Computed values

Q: What does PBEsol (partly with r²SCAN force constants) + T-matrix and Boltzmann transport give for a substitutional Bi impurity in Ge (1E20 defects/cc, defect charge +1, free-carrier scattering off) (remark: the same calculation in r2SCAN missed its lab check on dopants that give free carriers; the host's gap nearly or wholly closes in this functional)?
A: The mean phonon-defect scattering rate (0.5 THz) is 0.065 ns⁻¹, the mean phonon-defect scattering rate (1 THz) is 2.5 ns⁻¹, the mean phonon-defect scattering rate (1.5 THz) is 140 ns⁻¹, the mean phonon-defect scattering rate (2 THz) is 40 ns⁻¹, the mean phonon-defect scattering rate (3 THz) is 36 ns⁻¹ and the mean phonon-defect scattering rate (4 THz) is 18 ns⁻¹.

Task: estimate the r²SCAN + T-matrix and Boltzmann transport result for the nitrogen monovacancy (V_N) in InN (1E20 defects/cc, defect charge +3, free-carrier scattering off) (remark: this method missed its lab check on dopants that give free carriers; the defect's scattering is probably a little low; a lower structure may have been missed; this charge state may not be the stable one).
Answer: mean phonon-defect scattering rate (0.5 THz) 0.097 ns⁻¹, mean phonon-defect scattering rate (1 THz) 1.8 ns⁻¹, mean phonon-defect scattering rate (1.5 THz) 18 ns⁻¹, mean phonon-defect scattering rate (2 THz) 100 ns⁻¹, mean phonon-defect scattering rate (3 THz) 91 ns⁻¹ and mean phonon-defect scattering rate (4 THz) 68 ns⁻¹

Q: What does PBEsol (partly with r²SCAN force constants) + T-matrix and Boltzmann transport give for the arsenic monovacancy (V_As) in InAs (1E20 defects/cc, defect charge +3, free-carrier scattering off) (remark: the same calculation in r2SCAN missed its lab check on dopants that give free carriers; the defect's scattering is probably a little low; the host's gap nearly or wholly closes in this functional; a lower structure may have been missed; this charge state may not be the stable one)?
A: The mean phonon-defect scattering rate (0.5 THz) is 1.4 ns⁻¹, the mean phonon-defect scattering rate (1 THz) is 58 ns⁻¹, the mean phonon-defect scattering rate (1.5 THz) is 100 ns⁻¹ and the mean phonon-defect scattering rate (2 THz) is 93 ns⁻¹.

Q: What does r²SCAN + T-matrix and Boltzmann transport give for substitutional Br on the Ge site in zinc-blende GeSi (ordered structure, +1 charge state, defect concentration 1×10²⁰ cm⁻³, electron-phonon scattering neglected) (remark: this method missed its lab check on dopants that give free carriers; rough, as its electronic state depends on the k-points; the real, disordered material conducts heat much less well; rough, as an atom is too loosely held to be harmonic)?
A: The mean phonon-defect scattering rate (0.5 THz) is 0.075 ns⁻¹, the mean phonon-defect scattering rate (1 THz) is 1.5 ns⁻¹, the mean phonon-defect scattering rate (1.5 THz) is 85 ns⁻¹, the mean phonon-defect scattering rate (2 THz) is 100 ns⁻¹, the mean phonon-defect scattering rate (3 THz) is 95 ns⁻¹ and the mean phonon-defect scattering rate (4 THz) is 100 ns⁻¹.

Task: estimate the PBEsol (partly with r²SCAN force constants) + T-matrix and Boltzmann transport result for substitutional Al on the C site in 4H-SiC (P6₃mc) (4H phase, 1×10²⁰ cm⁻³ defects on C h sites, charge state -1, without free-carrier scattering) (remark: the same calculation in r2SCAN missed its lab check on dopants that give free carriers; the defect's scattering is probably a little low; from a small supercell, whose images affect the defect strongly).
Answer: mean phonon-defect scattering rate (2 THz) 0.45 ns⁻¹, mean phonon-defect scattering rate (3 THz) 2.8 ns⁻¹, mean phonon-defect scattering rate (4 THz) 16 ns⁻¹, mean phonon-defect scattering rate (6 THz) 170 ns⁻¹, mean phonon-defect scattering rate (8 THz) 180 ns⁻¹ and mean phonon-defect scattering rate (12 THz) 130 ns⁻¹

Task: estimate the PBEsol (partly with r²SCAN force constants) + T-matrix and Boltzmann transport result for an interstitial F atom in GaP (1E20 defects/cc, defect charge -1, free-carrier scattering off) (remark: the same calculation in r2SCAN missed its lab check on dopants that give free carriers; the defect's scattering is probably a little low).
Answer: mean phonon-defect scattering rate (0.5 THz) 0.013 ns⁻¹, mean phonon-defect scattering rate (1 THz) 0.25 ns⁻¹, mean phonon-defect scattering rate (1.5 THz) 2.0 ns⁻¹, mean phonon-defect scattering rate (2 THz) 32 ns⁻¹ and mean phonon-defect scattering rate (3 THz) 55 ns⁻¹

Task: estimate the HSE06 (partly with r²SCAN force constants) + T-matrix and Boltzmann transport result for substitutional Mg on the B site in BN (F4̄3m) (1E20 defects/cc, defect charge -1, free-carrier scattering off) (remark: the same calculation in r2SCAN missed its lab check on dopants that give free carriers; the defect's scattering is probably a little low).
Answer: mean phonon-defect scattering rate (3 THz) 0.21 ns⁻¹, mean phonon-defect scattering rate (4 THz) 0.77 ns⁻¹, mean phonon-defect scattering rate (6 THz) 7.1 ns⁻¹, mean phonon-defect scattering rate (8 THz) 94 ns⁻¹, mean phonon-defect scattering rate (12 THz) 150 ns⁻¹ and mean phonon-defect scattering rate (16 THz) 110 ns⁻¹

Q: What does PBEsol (partly with r²SCAN force constants) + T-matrix and Boltzmann transport give for substitutional La on the In site in bixbyite In₂O₃ (Ia3̄) (C2 site of the In sublattice, no net charge, 1x10^20 defects per cm^3) (remark: the same calculation in r2SCAN missed its lab check)?
A: The mean phonon-defect scattering rate (0.5 THz) is 0.022 ns⁻¹, the mean phonon-defect scattering rate (1 THz) is 0.41 ns⁻¹, the mean phonon-defect scattering rate (1.5 THz) is 3.6 ns⁻¹, the mean phonon-defect scattering rate (2 THz) is 37 ns⁻¹, the mean phonon-defect scattering rate (3 THz) is 47 ns⁻¹ and the mean phonon-defect scattering rate (4 THz) is 32 ns⁻¹.

Q: What does HSE06 (partly with r²SCAN force constants) + T-matrix and Boltzmann transport give for substitutional Ta on the B site in zinc-blende BP (neutral defect with 2 unpaired electrons, concentration 1 × 10²⁰ cm⁻³) (remark: the same calculation in r2SCAN missed its lab check; leaves out scattering by the defect's spin or reorientation; from a small supercell, whose images affect the defect strongly)?
A: The mean phonon-defect scattering rate (1.5 THz) is 2.9 ns⁻¹, the mean phonon-defect scattering rate (2 THz) is 37 ns⁻¹, the mean phonon-defect scattering rate (3 THz) is 91 ns⁻¹, the mean phonon-defect scattering rate (4 THz) is 38 ns⁻¹, the mean phonon-defect scattering rate (6 THz) is 140 ns⁻¹ and the mean phonon-defect scattering rate (8 THz) is 190 ns⁻¹.

Q: What does r²SCAN + T-matrix and Boltzmann transport give for an interstitial Al atom in GaAs (1E20 defects/cc, defect charge +3, free-carrier scattering off) (remark: this method missed its lab check on dopants that give free carriers; the defect's scattering is probably a little low)?
A: The mean phonon-defect scattering rate (0.5 THz) is 0.0097 ns⁻¹, the mean phonon-defect scattering rate (1 THz) is 0.26 ns⁻¹, the mean phonon-defect scattering rate (1.5 THz) is 4.2 ns⁻¹, the mean phonon-defect scattering rate (2 THz) is 65 ns⁻¹, the mean phonon-defect scattering rate (3 THz) is 51 ns⁻¹ and the mean phonon-defect scattering rate (4 THz) is 230 ns⁻¹.

Task: estimate the r²SCAN + T-matrix and Boltzmann transport result for an interstitial Fe atom in monoclinic Ga₂O₃ (defect charge +1, spin moment 3 μB, concentration 1·10²⁰ cm⁻³, neglecting scattering by free electrons and holes) (remark: this method missed its lab check on dopants that give free carriers; the defect's scattering is probably a little low; leaves out scattering by the defect's spin or reorientation; rough, as an atom is too loosely held to be harmonic).
Answer: mean phonon-defect scattering rate (1.5 THz) 15 ns⁻¹, mean phonon-defect scattering rate (2 THz) 13 ns⁻¹, mean phonon-defect scattering rate (3 THz) 92 ns⁻¹, mean phonon-defect scattering rate (4 THz) 83 ns⁻¹ and mean phonon-defect scattering rate (6 THz) 95 ns⁻¹

Task: estimate the r²SCAN + T-matrix and Boltzmann transport result for substitutional C on the O site in ZnO (neutral defect with 2 unpaired electrons, concentration 1 × 10²⁰ cm⁻³) (remark: this method missed its lab check; leaves out scattering by the defect's spin or reorientation; the change in the bonds probably reaches beyond the atoms calculated; the longest shear waves are probably too slow).
Answer: mean phonon-defect scattering rate (0.5 THz) 0.18 ns⁻¹ and mean phonon-defect scattering rate (1 THz) 1.9 ns⁻¹

Task: estimate the r²SCAN + T-matrix and Boltzmann transport result for Ga on In's site in zinc-blende InP (F-43m) (neutral, 1e20 defects/cm³) (remark: this method missed its lab check).
Answer: mean phonon-defect scattering rate (0.5 THz) 0.015 ns⁻¹, mean phonon-defect scattering rate (1 THz) 0.36 ns⁻¹, mean phonon-defect scattering rate (1.5 THz) 3.8 ns⁻¹, mean phonon-defect scattering rate (2 THz) 21 ns⁻¹ and mean phonon-defect scattering rate (3 THz) 71 ns⁻¹

Task: estimate the r²SCAN + T-matrix and Boltzmann transport result for substitutional B on the Ga site in ZnInGaO₄ (R3m) (ordered structure, neutral charge state, defect concentration 1×10²⁰ cm⁻³) (remark: this method missed its lab check; the real, disordered material conducts heat much less well).
Answer: mean phonon-defect scattering rate (0.5 THz) 0.024 ns⁻¹, mean phonon-defect scattering rate (1 THz) 0.30 ns⁻¹, mean phonon-defect scattering rate (1.5 THz) 1.7 ns⁻¹, mean phonon-defect scattering rate (2 THz) 8.2 ns⁻¹, mean phonon-defect scattering rate (3 THz) 59 ns⁻¹ and mean phonon-defect scattering rate (4 THz) 76 ns⁻¹

Task: estimate the HSE06 (partly with r²SCAN force constants) + T-matrix and Boltzmann transport result for substitutional B on the Sb site in GaSb (1E20 defects/cc, defect charge -2, free-carrier scattering off) (remark: the same calculation in r2SCAN missed its lab check on dopants that give free carriers; the defect's scattering is probably a little low).
Answer: mean phonon-defect scattering rate (0.5 THz) 0.048 ns⁻¹, mean phonon-defect scattering rate (1 THz) 0.89 ns⁻¹, mean phonon-defect scattering rate (1.5 THz) 12 ns⁻¹, mean phonon-defect scattering rate (2 THz) 57 ns⁻¹ and mean phonon-defect scattering rate (3 THz) 150 ns⁻¹

Q: What does HSE06 (partly with r²SCAN force constants) + T-matrix and Boltzmann transport give for an interstitial H atom in corundum (Al₂O₃) (1E20 defects/cc, defect charge +1, free-carrier scattering off) (remark: the same calculation in r2SCAN missed its lab check on dopants that give free carriers; the defect's scattering is probably a little low)?
A: The mean phonon-defect scattering rate (2 THz) is 0.18 ns⁻¹, the mean phonon-defect scattering rate (3 THz) is 1.0 ns⁻¹, the mean phonon-defect scattering rate (4 THz) is 4.1 ns⁻¹, the mean phonon-defect scattering rate (6 THz) is 43 ns⁻¹, the mean phonon-defect scattering rate (8 THz) is 61 ns⁻¹ and the mean phonon-defect scattering rate (12 THz) is 92 ns⁻¹.